Relaxed structures from a DFT study of the Se vacancy at the Zn core of the 30° Shockley partial in ZnSe (F-43m)

They can include metastable forms and reference structures, such as a clean host or a free molecule. Learned potentials proposed many of the starting structures, and made any amorphous part.

The defect in the perfect supercell (Se287Zn288), relaxed in r2SCAN:
575
Lattice="20.8208 -19.63 0 20.8208 19.63 0 0 0 16.0279" pbc="T T T"
Se 20.812 -17.185 -0.001
Se 11.571 -10.643 0
Se 18.512 -10.641 -0.002
Zn 13.884 -9.82 0
Se 13.884 -7.365 0
Zn 9.255 -6.545 0.001
Zn 16.198 -6.544 -0.001
Se 9.252 -4.09 0.001
Se 16.197 -4.089 -0.002
Zn 4.617 -3.273 0.001
Zn 11.566 -3.27 0
Se 4.621 -0.818 0
Se 11.566 -0.815 -0.001
Se 39.304 -0.832 0.001
Zn 6.935 0.003 -0.001
Zn 41.619 -0.01 -0.002
Se 6.94 2.459 -0.001
Se 16.19 5.74 -0.001
Se 23.135 5.725 0.001
Zn 18.507 6.548 0.002
Se 11.572 9.027 0
Se 18.508 9 0.008
Se 25.45 8.995 0.003
Zn 20.821 9.815 0.007
Zn 27.764 9.811 0.001
Se 20.819 12.268 0.009
Se 27.763 12.265 0.003
Zn 16.198 13.084 0.042
Zn 23.131 13.085 0.004
Se 23.122 15.54 0.002
Se 33.568 -4.106 1.938
Zn 29.029 -3.29 1.913
Zn 31.286 -0.098 1.913
Zn 19.662 -16.363 2.004
Se 19.668 -13.907 2.002
Se 26.606 -13.904 2.002
Zn 15.04 -13.099 2
Zn 21.982 -13.086 2.002
Se 15.042 -10.643 2.001
Se 21.988 -10.631 2.001
Se 28.925 -10.629 2.003
Zn 10.414 -9.821 2.003
Zn 17.355 -9.819 2.001
Zn 24.303 -9.811 1.999
Zn 31.236 -9.798 2.008
Se 10.413 -7.366 2.005
Se 17.357 -7.364 2.002
Se 24.312 -7.356 1.996
Se 31.247 -7.352 1.992
Zn 12.726 -6.545 2.003
Zn 19.671 -6.543 2
Zn 26.629 -6.537 1.991
Zn 33.577 -6.547 2.029
Se 5.777 -4.091 2.005
Se 12.724 -4.09 2.003
Se 19.672 -4.088 2
Se 26.679 -4.085 1.965
Zn 8.092 -3.272 2.004
Zn 15.038 -3.27 2.002
Zn 21.988 -3.272 1.995
Zn 35.873 -3.3 2.029
Se 1.145 -0.822 2.001
Se 8.094 -0.817 2.003
Se 15.036 -0.815 2.002
Se 21.981 -0.818 1.997
Se 28.947 -0.838 1.963
Se 35.856 -0.836 1.993
Zn 3.46 -0.003 2.003
Zn 10.407 0.004 2.002
Zn 17.349 0.006 2.001
Zn 24.295 -0.001 1.991
Zn 38.158 -0.01 2.009
Se 31.253 2.382 1.966
Se 38.172 2.445 2.004
Se 3.466 2.452 2.002
Se 10.409 2.459 2.001
Se 17.347 2.461 2.002
Se 24.293 2.453 1.997
Zn 33.548 3.247 1.992
Zn 5.78 3.272 2.002
Zn 12.721 3.283 2.001
Zn 19.663 3.275 2.002
Zn 26.607 3.268 1.992
Se 12.722 5.738 2
Se 19.662 5.728 2.007
Se 26.607 5.722 2
Se 33.549 5.704 1.998
Zn 8.098 6.549 2.003
Zn 21.976 6.544 2.005
Zn 28.924 6.533 1.998
Zn 15.033 6.566 2.001
Se 15.029 9.022 1.997
Se 21.977 8.998 2.011
Se 28.922 8.989 2.004
Zn 17.351 9.813 2.015
Zn 24.291 9.815 2.007
Se 17.36 12.262 2.031
Se 24.289 12.269 2.009
Zn 19.667 13.087 2.016
Zn 26.604 13.085 2.006
Se 19.638 15.54 1.998
Zn 21.956 16.354 2.003
Zn 32.401 -3.28 3.934
Se 20.821 -17.178 4.008
Zn 23.134 -16.36 4.007
Se 16.199 -13.908 4.006
Se 23.136 -13.905 4.006
Zn 18.512 -13.087 4.005
Zn 25.45 -13.087 4.006
Se 11.572 -10.643 4.005
Se 18.515 -10.633 4.005
Se 25.452 -10.633 4.005
Zn 13.885 -9.82 4.005
Zn 20.829 -9.814 4.003
Zn 27.766 -9.815 4.004
Se 13.885 -7.365 4.006
Se 20.832 -7.359 4.002
Se 27.772 -7.362 4.001
Zn 30.09 -6.553 3.99
Zn 9.254 -6.546 4.008
Zn 16.199 -6.543 4.005
Zn 23.148 -6.542 3.998
Se 9.249 -4.091 4.009
Se 16.197 -4.088 4.005
Se 23.164 -4.087 3.989
Se 30.093 -4.098 3.972
Se 37.025 -4.096 4.037
Zn 4.616 -3.275 4.009
Zn 11.564 -3.272 4.007
Zn 18.511 -3.268 4.003
Zn 25.489 -3.277 3.965
Se 4.62 -0.82 4.007
Se 11.564 -0.816 4.006
Se 18.507 -0.813 4.005
Se 25.465 -0.823 3.985
Se 32.404 -0.832 3.973
Se 39.327 -0.821 4.01
Zn 6.934 -0.002 4.007
Zn 13.877 0.005 4.005
Zn 20.822 0.002 4
Zn 27.783 -0.015 3.969
Zn 34.717 -0.01 3.991
Se 27.773 2.44 3.986
Se 34.707 2.445 4.002
Se 6.937 2.453 4.006
Se 13.877 2.46 4.005
Se 20.82 2.456 4.005
Zn 30.095 3.235 3.966
Zn 9.251 3.272 4.006
Zn 16.189 3.283 4.006
Zn 23.134 3.272 4.001
Zn 37.018 3.268 4.005
Se 9.253 5.726 4.006
Se 16.187 5.738 4.008
Se 23.134 5.726 4.008
Se 30.085 5.697 3.991
Zn 11.566 6.547 4.007
Zn 18.505 6.545 4.013
Zn 25.448 6.542 4.004
Zn 32.394 6.532 3.999
Se 11.569 8.999 4.009
Se 18.505 8.997 4.021
Se 25.448 8.996 4.011
Zn 13.884 9.812 4.018
Zn 20.819 9.816 4.015
Zn 27.763 9.811 4.007
Se 13.89 12.262 4.036
Se 20.82 12.27 4.022
Se 27.761 12.266 4.011
Zn 16.201 13.082 4.029
Zn 23.133 13.087 4.015
Se 23.121 15.541 4.01
Zn 18.512 16.355 4.019
Zn 20.818 19.628 4.009
Zn 19.666 -16.36 6.011
Se 19.667 -13.905 6.01
Se 26.605 -13.906 6.01
Zn 15.043 -13.088 6.009
Zn 21.98 -13.087 6.01
Se 15.044 -10.634 6.01
Se 21.982 -10.633 6.009
Se 28.92 -10.634 6.009
Zn 10.416 -9.822 6.009
Zn 17.358 -9.815 6.009
Zn 24.296 -9.816 6.008
Se 10.414 -7.366 6.011
Se 17.359 -7.36 6.009
Se 24.298 -7.362 6.005
Se 31.234 -7.363 6.007
Zn 12.727 -6.545 6.01
Zn 19.674 -6.542 6.007
Zn 26.612 -6.547 6.001
Zn 33.547 -6.548 6.029
Se 5.771 -4.091 6.017
Se 12.725 -4.089 6.01
Se 19.676 -4.087 6.003
Se 26.615 -4.092 5.989
Se 33.551 -4.094 5.962
Zn 8.088 -3.275 6.013
Zn 15.039 -3.268 6.009
Zn 21.994 -3.273 5.992
Zn 28.927 -3.275 5.968
Zn 35.864 -3.272 6.03
Se 1.153 -0.82 6.014
Se 8.091 -0.82 6.012
Se 15.036 -0.813 6.01
Se 21.986 -0.819 6
Se 28.926 -0.823 5.984
Se 35.861 -0.82 6.008
Zn 3.466 -0.002 6.013
Zn 10.405 -0.001 6.011
Zn 17.349 0.01 6.009
Zn 24.301 -0.005 5.989
Zn 31.239 -0.006 5.969
Zn 38.175 -0.002 6.012
Se 24.298 2.45 5.999
Se 31.239 2.446 5.99
Se 3.469 2.452 6.011
Se 10.407 2.454 6.011
Se 17.344 2.466 6.014
Se 38.174 2.452 6.01
Zn 5.782 3.27 6.011
Zn 12.72 3.275 6.011
Zn 19.662 3.275 6.01
Zn 26.613 3.264 5.99
Zn 33.552 3.267 6.002
Se 12.722 5.728 6.012
Se 19.66 5.729 6.018
Se 26.611 5.718 6.002
Se 33.551 5.721 6.007
Zn 8.097 6.543 6.01
Zn 15.035 6.548 6.019
Zn 21.975 6.545 6.013
Zn 28.927 6.53 5.994
Se 15.035 9.001 6.028
Se 21.974 9 6.021
Se 28.924 8.986 6.006
Zn 10.413 9.813 6.011
Zn 17.35 9.816 6.026
Zn 24.289 9.815 6.015
Se 17.351 12.269 6.037
Se 24.287 12.269 6.021
Zn 19.663 13.086 6.027
Zn 26.602 13.084 6.015
Se 19.66 15.54 6.029
Zn 21.973 16.356 6.021
Zn 32.385 -3.269 7.939
Se 20.82 -17.179 8.015
Zn 23.133 -16.361 8.015
Se 16.198 -13.907 8.014
Se 23.136 -13.906 8.014
Zn 18.512 -13.088 8.014
Zn 25.449 -13.088 8.014
Se 11.574 -10.639 8.014
Se 18.513 -10.633 8.014
Se 25.451 -10.634 8.013
Zn 13.887 -9.817 8.014
Zn 20.827 -9.816 8.014
Zn 27.764 -9.818 8.012
Se 13.886 -7.362 8.014
Se 20.829 -7.361 8.012
Se 27.765 -7.363 8.009
Zn 9.256 -6.546 8.015
Zn 16.2 -6.542 8.013
Zn 23.145 -6.546 8.011
Zn 30.076 -6.546 8.005
Se 9.251 -4.091 8.015
Se 16.201 -4.087 8.011
Se 23.139 -4.092 8.003
Se 30.075 -4.089 7.986
Se 37.003 -4.088 8.047
Zn 4.609 -3.276 8.024
Zn 11.566 -3.271 8.014
Zn 18.516 -3.269 8.008
Zn 25.449 -3.273 7.988
Se 4.618 -0.821 8.019
Se 11.565 -0.815 8.015
Se 18.51 -0.814 8.009
Se 25.452 -0.82 7.998
Se 32.389 -0.818 7.986
Se 39.325 -0.822 8.018
Zn 6.933 -0.003 8.017
Zn 13.878 0.007 8.014
Zn 20.826 -0.001 8.005
Zn 27.763 -0.001 7.984
Zn 34.706 0 8.005
Se 6.936 2.452 8.016
Se 13.877 2.463 8.017
Se 20.824 2.453 8.01
Se 27.766 2.451 7.999
Se 34.705 2.451 8.01
Zn 9.25 3.272 8.015
Zn 16.189 3.29 8.021
Zn 23.139 3.269 8.004
Zn 30.078 3.272 7.989
Zn 37.02 3.27 8.013
Se 9.253 5.727 8.015
Se 16.183 5.747 8.034
Se 23.138 5.723 8.012
Se 30.081 5.723 8.005
Zn 11.566 6.547 8.016
Zn 25.453 6.539 8.007
Zn 32.397 6.536 8.013
Zn 18.503 6.551 8.023
Se 11.568 9.001 8.017
Se 18.5 9.004 8.036
Se 25.451 8.993 8.014
Zn 13.881 9.824 8.033
Zn 20.815 9.819 8.027
Zn 27.767 9.807 8.011
Se 13.875 12.28 8.046
Se 20.812 12.273 8.037
Se 27.763 12.263 8.016
Zn 16.193 13.087 8.039
Zn 23.127 13.087 8.025
Se 23.111 15.541 8.037
Zn 18.499 16.353 8.034
Zn 20.817 19.627 8.017
Zn 19.663 -16.362 10.019
Se 19.667 -13.908 10.018
Se 26.604 -13.906 10.018
Zn 15.043 -13.094 10.02
Zn 21.981 -13.089 10.019
Se 15.043 -10.639 10.019
Se 21.984 -10.634 10.018
Se 28.919 -10.63 10.018
Zn 10.416 -9.819 10.018
Zn 17.356 -9.818 10.019
Zn 24.299 -9.817 10.019
Se 10.414 -7.365 10.018
Se 17.357 -7.363 10.017
Se 24.303 -7.362 10.017
Se 31.231 -7.358 10.012
Zn 26.62 -6.551 10.018
Zn 12.728 -6.544 10.018
Zn 19.671 -6.544 10.016
Se 5.778 -4.093 10.022
Se 12.726 -4.089 10.017
Se 19.672 -4.089 10.014
Se 26.594 -4.094 10.001
Se 33.557 -4.099 9.96
Zn 8.093 -3.272 10.019
Zn 15.04 -3.269 10.015
Zn 21.987 -3.273 10.012
Zn 28.888 -3.269 9.969
Se 1.138 -0.824 10.027
Se 8.094 -0.817 10.02
Se 15.038 -0.814 10.016
Se 21.982 -0.819 10.01
Se 28.917 -0.817 9.995
Se 35.855 -0.819 10.013
Zn 3.456 -0.006 10.023
Zn 10.408 0.006 10.019
Zn 17.352 0.006 10.014
Zn 24.295 -0.002 10.004
Zn 31.219 0.027 9.97
Zn 38.169 -0.002 10.018
Se 3.464 2.449 10.021
Se 10.41 2.462 10.02
Se 17.35 2.461 10.018
Se 24.295 2.451 10.009
Se 31.233 2.465 10.002
Se 38.17 2.45 10.018
Zn 5.778 3.27 10.019
Zn 12.722 3.288 10.021
Zn 19.666 3.274 10.014
Zn 26.609 3.269 10.005
Zn 33.558 3.259 10.019
Se 12.722 5.745 10.026
Se 19.665 5.727 10.021
Se 26.609 5.721 10.012
Se 33.551 5.714 10.019
Zn 8.097 6.546 10.018
Zn 21.98 6.542 10.017
Zn 28.924 6.535 10.014
Zn 15.027 6.59 10.039
Se 21.98 8.996 10.023
Se 28.923 8.99 10.017
Zn 10.41 9.818 10.017
Zn 17.339 9.828 10.039
Zn 24.294 9.812 10.019
Se 24.291 12.266 10.024
Zn 19.648 13.093 10.04
Zn 26.605 13.083 10.02
Zn 21.931 16.351 10.041
Zn 33.549 -6.571 10.072
Zn 35.886 -3.267 10.072
Se 15.012 9.054 10.069
Se 17.333 12.282 10.052
Se 19.603 15.545 10.07
Zn 32.151 -3.104 11.591
Se 20.809 -17.19 12.024
Zn 23.124 -16.365 12.024
Se 16.196 -13.921 12.023
Se 23.136 -13.909 12.023
Zn 18.508 -13.096 12.024
Zn 25.45 -13.086 12.024
Se 11.572 -10.641 12.021
Se 18.512 -10.64 12.022
Se 25.46 -10.63 12.022
Zn 13.885 -9.819 12.022
Zn 20.826 -9.819 12.022
Zn 27.775 -9.808 12.028
Se 13.885 -7.364 12.021
Se 20.829 -7.363 12.02
Se 27.79 -7.352 12.024
Zn 30.12 -6.573 12.047
Zn 9.256 -6.545 12.022
Zn 16.198 -6.544 12.021
Zn 23.143 -6.545 12.02
Se 9.253 -4.09 12.022
Se 16.198 -4.089 12.019
Se 23.147 -4.09 12.017
Se 30.035 -4.1 12
Zn 4.616 -3.274 12.024
Zn 11.567 -3.27 12.021
Zn 18.512 -3.27 12.018
Zn 25.462 -3.271 12.021
Se 4.621 -0.819 12.024
Se 11.566 -0.814 12.021
Se 18.509 -0.815 12.018
Se 25.452 -0.819 12.01
Se 32.385 -0.778 12
Se 39.292 -0.837 12.03
Zn 6.935 0.004 12.023
Zn 13.88 0.007 12.02
Zn 20.823 0 12.015
Zn 27.763 -0.001 12.007
Zn 34.745 -0.034 12.048
Zn 41.612 -0.016 12.03
Se 27.764 2.45 12.011
Se 34.703 2.423 12.025
Se 6.941 2.46 12.022
Se 13.88 2.463 12.021
Se 20.823 2.454 12.018
Zn 9.254 3.287 12.023
Zn 16.192 3.286 12.02
Zn 23.137 3.27 12.014
Zn 30.079 3.257 12.022
Zn 37.014 3.254 12.029
Se 9.26 5.744 12.023
Se 16.192 5.742 12.026
Se 23.137 5.724 12.02
Se 30.08 5.713 12.02
Zn 18.509 6.55 12.025
Zn 25.451 6.541 12.017
Zn 32.393 6.535 12.021
Zn 11.571 6.579 12.028
Se 11.572 9.04 12.029
Se 18.507 9.002 12.032
Se 25.451 8.994 12.023
Zn 20.821 9.815 12.027
Zn 27.766 9.81 12.021
Se 20.817 12.268 12.033
Se 27.764 12.265 12.024
Zn 16.157 13.114 12.037
Zn 23.13 13.084 12.028
Se 23.12 15.538 12.028
Zn 13.857 9.937 12.079
Zn 18.386 16.34 12.08
Se 36.854 -4.077 12.159
Se 13.815 12.417 12.159
Zn 19.631 -16.395 14.026
Se 19.656 -13.932 14.025
Se 26.624 -13.886 14.024
Zn 15.04 -13.098 14.025
Zn 21.969 -13.1 14.025
Se 15.041 -10.642 14.025
Se 21.982 -10.642 14.024
Se 28.972 -10.578 14.024
Zn 10.415 -9.82 14.025
Zn 17.355 -9.82 14.024
Zn 24.297 -9.818 14.024
Zn 31.291 -9.696 14.031
Se 10.414 -7.365 14.026
Se 17.356 -7.364 14.024
Se 24.305 -7.362 14.021
Se 31.382 -7.216 14.032
Zn 12.727 -6.545 14.025
Zn 19.67 -6.544 14.023
Zn 26.621 -6.544 14.026
Se 5.778 -4.091 14.027
Se 12.725 -4.09 14.024
Se 19.671 -4.089 14.022
Se 26.637 -4.089 14.018
Zn 8.093 -3.271 14.025
Zn 15.039 -3.269 14.023
Zn 21.986 -3.273 14.02
Se 35.772 -1.009 14.033
Se 1.145 -0.822 14.027
Se 8.095 -0.816 14.025
Se 15.037 -0.814 14.023
Se 21.98 -0.819 14.018
Se 28.921 -0.821 14.009
Zn 38.08 -0.097 14.032
Zn 3.461 0.001 14.026
Zn 10.408 0.006 14.024
Zn 17.35 0.006 14.021
Zn 24.293 -0.001 14.016
Se 31.241 2.421 14.019
Se 38.14 2.383 14.025
Se 3.472 2.457 14.025
Se 10.41 2.462 14.024
Se 17.349 2.461 14.023
Se 24.293 2.452 14.018
Zn 5.787 3.286 14.025
Zn 12.723 3.286 14.024
Zn 19.665 3.274 14.022
Zn 26.606 3.269 14.017
Zn 33.551 3.253 14.027
Se 12.724 5.743 14.025
Se 19.665 5.727 14.027
Se 26.607 5.722 14.021
Se 33.548 5.709 14.023
Zn 21.979 6.544 14.024
Zn 28.923 6.535 14.023
Zn 8.117 6.588 14.025
Zn 15.034 6.571 14.025
Se 15.036 9.028 14.031
Se 21.979 8.997 14.03
Se 28.922 8.99 14.025
Zn 17.354 9.833 14.035
Zn 24.293 9.813 14.027
Se 17.338 12.279 14.039
Se 24.292 12.267 14.03
Zn 19.65 13.079 14.036
Zn 26.605 13.084 14.027
Se 19.637 15.533 14.032
Zn 21.953 16.354 14.028
Zn 28.953 -3.269 14.065
Zn 31.24 -0.036 14.065
Zn 33.64 -5.94 14.188
Zn 35.322 -3.563 14.188
Zn 32.809 -3.569 15.628
Se 30.276 -4.078 15.947
Se 32.444 -1.013 15.947
Zn 23.127 -16.361 16.026
Se 16.195 -13.925 16.025
Se 23.138 -13.906 16.026
Zn 18.507 -13.097 16.026
Zn 25.453 -13.082 16.025
Se 25.465 -10.627 16.024
Zn 20.826 -9.818 16.026
Zn 27.781 -9.803 16.022
Se 20.83 -7.363 16.025
Se 27.796 -7.349 16.02
Zn 23.145 -6.544 16.024
Zn 30.104 -6.517 15.996
Se 23.151 -4.09 16.021
Se 36.958 -4.104 16.022
Zn 18.511 -3.27 16.025
Zn 25.468 -3.276 16.019
Se 18.507 -0.815 16.025
Se 25.452 -0.821 16.016
Zn 13.879 0.007 16.026
Zn 20.822 0.001 16.022
Zn 27.764 -0.002 16.013
Zn 34.687 -0.037 15.996
Se 27.766 2.45 16.017
Se 34.702 2.416 16.021
Se 13.879 2.462 16.026
Se 20.821 2.455 16.026
Zn 37.012 3.247 16.023
Zn 9.253 3.284 16.026
Zn 16.191 3.284 16.026
Zn 23.134 3.272 16.023
Zn 30.086 3.253 16.02
Se 9.258 5.74 16.026
Se 30.081 5.708 16.024
Zn 25.449 6.542 16.026
Zn 32.393 6.532 16.026
Zn 11.568 6.57 16.025
Zn 13.873 9.868 16.017
Se 13.875 12.328 16.021
Zn 18.456 16.348 16.018
